DFT results

GGA-PBE run on tetragonal Ti2C in I4_1/amd, No. 141, O replacing C (O_C), 1 in 8 finished: density of electronic states g(E) within roughly 0.4 eV on either side of the Fermi level = 0.579 states/eV per atom